Substitutional Sr on the Nb site in 1T-niobium diselenide (P3̄m1, No. 164) (1 of 9 replaced) was studied in BEEF-vdW (remark: doubtful: it includes the strain energy of another functional's geometry), where its energy of substitution equals 0.45 eV.
Substitutional In on the Al site in tetragonal AlAg₃La (I4mm, No. 107) (1 of 5 replaced) was studied in DFT (r2SCAN), where its energy of substitution equals 0.06 eV.
Substitutional Ga on the As site (6-fold site) in α-arsenic telluride (C2/m, No. 12) (1 of 12 replaced) was studied in rev-vdW-DF2, where its energy of substitution equals -0.32 eV.
Substitutional I on the Te site (next to 3 Pb and 3 Sn) in rhombohedral SnPb₃Te₄ (R3̄m, No. 166) (1 of 16 replaced) was studied in SCAN (remark: doubtful: it includes the strain energy of another functional's geometry), where its energy of substitution equals 0.22 eV.
Within hybrid DFT (HSE06), Sn substituting for Nb (next to 7 Mo and 1 Nb) in Nb9Mo7 (Pm-3m) (1 in 18) is found to have an energy of substitution of 0.75 eV.
Substitutional Zn on the Al site in orthorhombic Al₂Mg₅Ba (Immm, No. 71) (1 of 16 replaced) was studied in r2SCAN+D3(BJ)-ATM, where its energy of substitution equals -0.07 eV.
Within r2SCAN+SOC, substitutional Sb on the Cu site in L10 CuAu (P4/mmm, No. 123) (1 of 16 replaced) is found to have an energy of substitution of 1.12 eV.
Substitutional Ag on the Fe site (site 2 of 4) in cubic Fe₁₃Ge₃ (Pm3̄m, No. 221) (1 of 26 replaced) was studied in OFR2 (remark: doubtful: it includes the strain energy of another functional's geometry), where its energy of substitution equals 1.91 eV.